DFT results

| crystal | system | functional | isotropic ¹¹B hyperfine coupling constant [MHz] | axial part b of the boron-11 hyperfine tensor (where A∥ = a + 2b) [MHz] | e²qQ/h for ¹¹B [MHz] | net unpaired spin inside the atomic Voronoi polyhedron [electrons] |
|---|---|---|---|---|---|---|
| hexagonal BN | nearest-neighbor B(N)–Mg(B) pair, at the measured lattice, charge +2, spin 1/2, about Cs symmetry, nucleus: B with 3 N at 1.43 to 1.48 Å, 2.52 Å from the atom with the most spin, mean of 2 alike | DD-PBE0 on HSE06 geometries | 16.7 | 1.58 | 3.74 | 0.012 |